When ZrNCl (P-3m1, no. 164) is calculated with r2SCAN+D4, the formation energy is -1.89 eV/atom. When Pt2Ra2SiP (P21, no. 4) is calculated with r2SCAN, the formation energy is -0.99 eV/atom. When K2Li6Pd (P-3m1) is calculated with r2SCAN, the formation energy is -0.06 eV/atom. We ran r2SCAN+rVV10 on ordered Hg0.5Zn0.5Se0.5S0.5 (P3m1, no. 156) and found that its formation energy is -0.53 eV/atom. We ran optB86b-vdW on PbO2 (P-3m1, no. 164) and found that its formation energy is -0.81 eV/atom. Measurements on PbO2 (tetragonal, P42/mnm) find a formation enthalpy of -277.4 kJ/mol (298 K). When Nb2Ta2Pb3O13 (Cm, no. 8) is calculated with r2SCAN, the formation energy is -2.56 eV/atom. When TlZnCl3 (P63/mmc) is calculated with r2SCAN+rVV10, the formation energy is -1.34 eV/atom. We ran r2SCAN on LaGeSbO6 (P312, no. 149) and found that its formation energy is -2.36 eV/atom. When CsNaMg2H6 (Fm-3m) is calculated with r2SCAN, the formation energy is -0.25 eV/atom. We ran r2SCAN+rVV10 on Sn5Nb2 (P4/mbm, no. 127) and found that its formation energy is 0.11 eV/atom. When Zr2InCsO6 (P-31m, no. 162) is calculated with r2SCAN+rVV10, the formation energy is -2.88 eV/atom. We ran r2SCAN+rVV10 on GaCu2LaSe4 (I-42m, no. 121) and found that its formation energy is -0.96 eV/atom. When PbSc (Fm-3m, no. 225) is calculated with r2SCAN+rVV10, the formation energy is -0.32 eV/atom. We ran r2SCAN on Ag2Na (Fd-3m, no. 227) and found that its formation energy is -0.07 eV/atom. We ran r2SCAN on Mn3Si2Te6 (P-31c, no. 163) and found that its formation energy is -0.36 eV/atom. We ran r2SCAN+rVV10 on ThPdTe (P4/nmm, no. 129) and found that its formation energy is -1.09 eV/atom.